Simulation summary

[VOF2(HF)(H2O)2]⁺(aq) (distorted octahedral singlet complex) was studied in ωB97M-V/SMD//B3LYP-D4 with no outer waters, where its smallest WBI between V and a bonded F atom equals 0.81, its largest Wiberg index of any bond between vanadium and fluorine equals 0.82, its Wiberg bond order from V to HF equals 0.07, its Wiberg bond order between V and the oxo ligand equals 2.23, its lowest V–O(H2O) WBI equals 0.35 and its largest Wiberg index between vanadium and any aqua ligand equals 0.41.